Simulation summary

| formula | system | functional | remark | result |
|---|---|---|---|---|
| pristine Rh(111) | Nb atom (in Cl4Nb; bonded to 4 Cl, and to 3 Rh of the surface) of reacted NbCl5 (split into Cl4Nb (on Rh) and Cl (on Rh)), surface concentration Γ = 1.01 nm⁻² | r2SCAN ΔSCF on r2SCAN+rVV10 geometries | not checked against measurements; other products may be lower; less sure for a transition metal in a compound | Nb 3d5/2 CLS relative to Nb coordinated to 5 Cl in an isolated NbCl5 molecule, with the pre-adsorption surface work function added -4.87 eV; initial-state Nb 3d5/2 binding energy shift (vs. Nb bound to 5 Cl in gaseous NbCl5, work function of the adsorbate-free surface added) -1.67 eV; Nb 3d5/2 binding-energy shift due to final-state effects, relative to niobium bonded to 5 chlorine atoms in gaseous NbCl5, after adding the work function of the surface without adsorbates -3.20 eV |
| gaseous (tert-butylimido)tris(diethylamido)niobium (Nb(NtBu)(NEt2)3) | Nb atom (bonded to 4 N), in the isolated-molecule limit | HSE06 ΔSCF on r2SCAN+rVV10 geometries | its lab check passed, but lacked some of these elements; less sure for a transition metal in a compound | Nb 3d5/2 core-level shift with respect to Nb bound to 5 Cl atoms in gaseous NbCl5 -5.10 eV |
| Si(100)-(2×1), with one H on each dimer atom | Nb atom (bonded to H and 5 Cl) of intact adsorbed NbCl5, coverage 0.85 per nm² | r2SCAN ΔSCF on r2SCAN+rVV10 geometries | not checked against measurements; less sure, as electrons probably drifted into a level that the hole pulls down; less sure for a transition metal in a compound | Nb 3d5/2 core-level shift with respect to Nb bound to 5 Cl atoms in gaseous NbCl5 -2.34 eV; final-state relaxation contribution to the Nb 3d5/2 chemical shift from niobium bonded to 5 chlorine atoms in the free NbCl5 molecule -1.84 eV |